First-principles data

cubic In2O3, Li-for-In substitution, C2-symmetric In site, charge +1, 1 unpaired electron / HSE06 / distance from Li to O (the 2 nearest O): 1.99 Å / distance from Li to O (the 3rd to 4th nearest O): 2.17 Å / distance from Li to O (the 5th to 6th nearest O): 2.30 Å